Computed values

crystal; space group; theory; Tc (aniso. Eliashberg) [K]
PbNbS2; P6_3/mmc; anisotropic Eliashberg theory in PBEsol; 0.0